Simulation summary

neutral Br atom interacting with a neutral Pd atom in vacuum, lowest-energy electronic solution found, classical scattering integral over the repulsive part of the pair potential, energy as ECM by scalar-relativistic ωB97M-V (remark: not checked against measurements) → momentum-transfer cross section at 100 eV 4.53 Å², momentum-transfer cross section at 300 eV 2.96 Å², momentum-transfer cross section at 1000 eV 1.65 Å², momentum-transfer cross section at 3000 eV 0.863 Å²